First-principles data

## SbTeSe₃ in P2₁/m, monoclinic, at 6 GPa
MS2 results
volume: 24 Å³ per atom

## Co₃LiC in Pm-3m, cubic
LDA results
computed band gap: 0.0 eV